PbMgSSe(11-20) surface in No. 187, slab thickness = 10.0 Å
functional: r2SCAN meta-GGA
computed band-gap energy: 1.41 eV

Ca4IrCu in C2/c
functional: r2SCAN meta-GGA
computed band-gap energy: 0.00 eV

Zn2Cd3MgTe6 in No. 8
functional: HSE06 hybrid DFT
computed band-gap energy: 1.84 eV

NbTaGa2Sr2O10 in No. 2
functional: vdW-DF-C09
computed band-gap energy: 3.21 eV

GaInPSb(100) surface in No. 25, slab thickness = 6.3 Å
functional: sX-LDA
remark: doubtful: the gap is so narrow that the bands may be crossed or inverted
computed band-gap energy: 0.07 eV

Mn3Cr8Si5 in Pm-3m
functional: HSE06 hybrid DFT
computed band-gap energy: 0.00 eV

Al2Ga4AsSb5 in No. 8
functional: HSE06 hybrid DFT
computed band-gap energy: 0.22 eV

Ni2PtCo3(100) surface in No. 12, slab thickness = 11.4 Å
functional: HSE12s
computed band-gap energy: 0.00 eV